First-principles data

Task: estimate the r²SCAN+rVV10 result for a free-standing rutile (P42/mnm) SnO2(001) slab with 16 cation layers (no adsorbates) (remark: not checked against measurements).
Answer: surface excess stress parallel to the cell edge of length 4.75 Å (positive values indicate tension) 2.73 N/m, tension-positive surface stress at right angles to the cell's 4.75 Å side 2.73 N/m and magnitude of the surface stress fxy (x along the 4.75 Å cell edge) 0.00 N/m

Task: estimate the r²SCAN+rVV10 result for a free-standing (10-10) film of 12 cation layers cut from α (corundum, R-3c) Al2O3 (indexed on a 4.8 × 4.8 × 13.0 Å cell, with 2 × (O replaced by 2 F) on each face per 62 Å² cell) (remark: not checked against measurements).
Answer: surface excess stress parallel to the cell edge of length 4.75 Å (positive values indicate tension) -0.30 N/m, tension-positive surface stress at right angles to the cell's 4.75 Å side 1.50 N/m and magnitude of the surface stress fxy (x along the 4.75 Å cell edge) 0.28 N/m